{"compound": "La4O9Sr3", "space_group": "Cc", "method": "r²SCAN", "number of electrons in occupied 5d states per La atom": 1.2, "lanthanum 5d band centre (filled states only, valence band top at zero) [eV]": -1.76, "number of electrons in occupied 4f states per La atom": 0.2, "lanthanum 4f band centre (filled states only, valence band top at zero) [eV]": -0.98, "number of electrons in occupied 2p states per O atom": 5.0, "oxygen 2p band centre (filled states only, valence band top at zero) [eV]": -1.20}
{"compound": "AgZnInTe3", "space_group": "Cm", "method": "r²SCAN+rVV10", "pressure coefficient of the band gap dE_g/dP [meV/GPa]": 63.8, "calculated volumetric deformation potential of the energy gap [eV]": -2.97, "calculated volume deformation potential of the minimum direct band gap [eV]": -2.97, "bulk modulus (K) [GPa]": 46.6}
{"compound": "CsRbSSe", "space_group": "P3m1", "method": "r²SCAN+rVV10", "EFG V_zz (Cs) [×10²¹ V/m²]": 0.64, "EFG asymmetry (Cs)": 0.00, "Cs NQCC (absolute value) [MHz]": 0.053, "highest ν_NQR(Cs) [MHz]": 0.011, "EFG V_zz (Rb) [×10²¹ V/m²]": 2.75, "EFG asymmetry (Rb)": 0.00}
{"compound": "AgAuGaSc", "space_group": "F-43m", "method": "r²SCAN", "scandium 3d density of states at the Fermi energy per eV per scandium atom": 0.71, "silver 4d density of states at the Fermi energy per eV per silver atom": 0.054, "gold 5d density of states at the Fermi energy per eV per gold atom": 0.078, "gallium 4s density of states at the Fermi energy per eV per gallium atom": 0.029, "gallium 4p density of states at the Fermi energy per eV per gallium atom": 0.30}
{"compound": "Br2CsHg", "space_group": "I-42m", "method": "r²SCAN+rVV10", "average Bader charge of Cs [e]": 0.84, "average Bader charge of Hg [e]": 0.38, "average Bader charge of Br [e]": -0.61}
{"compound": "Rh3Zn", "space_group": "C2/m", "method": "r²SCAN", "energy width ΔE of the hyperbolic window [eV]": 0.00, "mean imaginary part of the interband dielectric function from 800 to 2500 nm": 77}
{"compound": "CuO9Se3", "space_group": "Cc", "method": "r²SCAN", "ΔH_f [eV per atom]": -0.57}
{"compound": "FeIrRh2", "space_group": "I-4m2", "method": "r²SCAN", "iron 3d density of states at the Fermi energy per eV per iron atom": 0.54, "rhodium 4d density of states at the Fermi energy per eV per rhodium atom": 0.66, "iridium 5d density of states at the Fermi energy per eV per iridium atom": 0.72}
{"compound": "ZrZn3", "space_group": "Pmmn", "method": "r²SCAN", "bare intraband plasma frequency ħω_p [eV]": 4.70, "unscreened plasma energy (minimum over polarisation directions) [eV]": 3.72, "lowest-energy plasmon [eV]": 14.37, "plasmonic quality factor −ε_1/ε_2 at 633 nm": 0.09, "α_s (opaque sample) [%]": 45, "visible transmittance T_vis at a film thickness of 10 nm [%]": 35}
{"compound": "FeNi4Zn", "space_group": "C2/m", "method": "r²SCAN", "total magnetic moment per atom [μB/atom]": 0.82}
{"compound": "C6H11Cl3O2", "space_group": "P21", "method": "r²SCAN+rVV10", "number of electrons in occupied 2p states per C atom": 2.8, "carbon 2p band centre (filled states only, valence band top at zero) [eV]": -4.48, "number of electrons in occupied 1s states per H atom": 0.7, "hydrogen 1s band centre (filled states only, valence band top at zero) [eV]": -4.81, "number of electrons in occupied 2p states per O atom": 4.8, "oxygen 2p band centre (filled states only, valence band top at zero) [eV]": -3.45}
{"compound": "lanthanum arsenate (LaAsO4)", "space_group": "I41/amd", "method": "r²SCAN", "pressure coefficient of the band gap dE_g/dP [meV/GPa]": 38.3, "calculated volumetric deformation potential of the energy gap [eV]": -4.35, "calculated volume deformation potential of the minimum direct band gap [eV]": -5.16, "bulk modulus (K) [GPa]": 113}
{"compound": "Ag2Al7Sc3", "space_group": "R-3m", "method": "r²SCAN", "volume-normalized absorption cross section of a small nanosphere in water (400–700 nm) [μm²/μm³]": 12, "volume-normalized absorption cross section of a small nanosphere in water (700–1350 nm) [μm²/μm³]": 4.0}
{"compound": "AlGa4", "space_group": "P4/mmm", "method": "r²SCAN", "ε_2 at 3 eV excluding the intraband (Drude) term": 11, "ε_2 at 5 eV excluding the intraband (Drude) term": 2.9}
{"compound": "LuCu4Al", "space_group": "Cmmm", "method": "r²SCAN", "ΔH_f [eV per atom]": -0.32}
{"compound": "Br2CsH4N", "space_group": "I41/amd", "method": "r²SCAN", "ab-plane effective electron mass [m0]": 0.41, "c-axis electron effective mass [m0]": 0.40}